When La3Au8In3 (space group Immm) is calculated with r2SCAN, the formation energy is -0.7 eV atom⁻¹.